Calculated properties

1. TiCu3Al in Cmcm: MACE-MPA-0 (machine-learned potential) formation enthalpy -0.2 eV per atom
2. anti-CdI2-type CTa2, under 7.5 GPa pressure: r2SCAN meta-GGA theoretical energy gap 0.0 eV; vs experiment: CTa2 (P-3m1) at ambient pressure: band gap = 0 eV (a metal, no gap)
3. AgAuZnSiS4 in #82, (001) plane strained biaxially by +1%: GLLB-SC me* 0.20 m_e
4. Pb7SnSe8 in Fm-3m, -1% biaxial strain in the (001) plane: r2SCAN meta-GGA (remark: doubtful: the gap is so narrow that the bands may be crossed or inverted) theoretical energy gap 0.1 eV
5. Fe2Pd3Ni3 in Pmmm, -1% biaxial strain in the (001) plane: vdW-DF magnetization M 1.1 μ_B/atom
6. Rb2PdH6 in Fm-3m, +0.5% biaxial strain in the (001) plane: PBEsol0 theoretical min. direct gap 5.193 eV, energy relative to the unstrained structure 0.070 meV per atom, average in-plane stress (tensile positive) 0.139 GPa
7. V3Te in #121: PET-OMAD-S (machine-learned potential) single-crystal elastic constant C44 47.76 GPa, Poisson's ratio (Hill) 0.355, longitudinal wave velocity of the polycrystalline aggregate 5.520 km s⁻¹, transverse wave speed cT in a polycrystalline solid 2.620 km s⁻¹, θD from elastic constants 353.5 K
8. NaC9H7O7 in #2, uniaxial strain ε = -1.5% along [001]: r²SCAN+D3(BJ) static dielectric constant 4
9. BaSrZr2O6 in Pmma, Pmma order with 67% unlike pairs: DFT (PBEsol) (remark: doubtful) hole effective mass (harmonic mean over directions) 4.577 m_e
10. Zr2S3Se in #42: OFR2 D(E) averaged from about 0.2 eV below to about 0.2 eV above EF 0.432 states/eV per atom
11. NaAu3GeTe4 in #215: DFT (PBEsol) (remark: doubtful) D(E) averaged from about 0.2 eV below to about 0.2 eV above EF 0.994 states/eV per atom
12. Ti2Ru2CoCuAl2 in #82: BLYP (remark: doubtful: it includes the strain energy of another functional's geometry) total energy with respect to the P-4m2 configuration with 100% unlike-atom pairs -12.90 meV per atom
13. Ta5Mn in #65, (001) plane strained biaxially by -4.5%: r2SCAN meta-GGA unit-cell edge length a 4.412 Å, cell length b 13.00 Å, unit cell dimension c 3.379 Å, density ρ 16.45 g cm⁻³, ⟨dNN⟩ 2.702 Å, minimum distance from Ta to its nearest neighbors 2.636 Å
14. bismuth orthotantalate (BiTaO4) in #36: DFT (PBEsol) bulk modulus B 81 GPa
15. C6H9N3Se2 in #4: DFT-LDA (remark: doubtful: it includes the strain energy of another functional's geometry) formation enthalpy -0.1 eV per atom
16. Bi4As2Se3 in #164: GAM (remark: doubtful: it includes the strain energy of another functional's geometry) formation enthalpy 0.0 eV per atom